At the LC-ωPBE-D3(BJ)/SMD//B3LYP-D4 with no outer waters level, the aqueous conversion of [Al(C5H8NO4)(OH)(H2O)4]⁺ (octahedral, singlet, ligand bound by 1 carboxyl O, protonated at amine N) to [Al(C5H8NO4)(OH)(H2O)3]⁺ (octahedral, singlet, ligand bound by 2 carboxyl O, protonated at amine N) (balanced by liquid water; ligand, in any protonation state: L-glutamate) (remark: not checked against measurements) shows a standard Gibbs energy change at 25 °C of -0.4 kJ/mol.

According to harmonic transition-state theory on RPBE//rev-vdW-DF2, the reaction Ru(C6H6)* → Ru(cyclo[CCHCHCHCHCH])* + H* on Ru(0001) has a log10 of the forward rate constant in s⁻¹ (200 °C) of -1.3, a log10 of the forward rate constant in s⁻¹ (300 °C) of 1.1, a log10 of the forward rate constant in s⁻¹ (400 °C) of 2.8 and a log10 of the backward rate constant in s⁻¹ (300 °C, per site at unit coverages) of 6.2.

According to rev-vdW-DF2, single Y atom on free-standing ML 1H-TaS2 with one empty S column (adsorption site, 46-atom periodic sheet) has a work function (on the atom's side) of 4.94 eV.

At the r²SCAN+rVV10 level, the reaction Ga* + Cl* + Hhfac(g) → Ga(hfac)* + HCl(g) at a top Ga atom (originally bonded to 3 N and 2 Cl) on GaN(0001), with three Cl for every four top Ga atoms (1.05 nm² cell) (remark: not checked against measurements; the polar slab has an unscreened field) shows a reaction energy of the ligand's uptake of 0.23 eV.